Computed values

1. a-InGaZnO4 at a low density of 5.53 g/cm³, In atom (bonded to 5 O; 3.64 Å from the defect) at an O vacancy holding one H (charge +1; as H on metal; the missing O was bonded to 1 In and 2 Ga; nearest metals Ga at 1.8 Å, Ga at 1.8 Å, In at 2.2 Å, Zn at 3.4 Å and In at 3.4 Å): HSE06 on r2SCAN geometries (remark: such values missed their lab check, which had only other elements; a learned potential made the glass; the sign means little, as η is near 1) ¹¹⁵In nuclear quadrupole coupling constant (C_Q) -208 MHz